crystal & case & method & remark & reaction energy between isolated reactants and isolated products [eV] \\
\hline
OH-terminated amorphous HfO$_2$ (6.7 OH nm⁻²) & reaction [C6H6N]* + Hf(OiPr)4 → OiPr* + [C6H6N]Hf(OiPr)3 (Hf(OiPr)4 = tetraisopropoxohafnium) at a full inhibitor layer of aniline (bound by aniline + OH* → C6H6N* + H2O; 4.2 per nm²), less one molecule per cell,, in-plane cell area 1.19 nm² & ωB97M-V//r2SCAN+rVV10 & not checked against measurements; one patch of a glass that a learned potential made; the separated products may be too high & 0.21 \\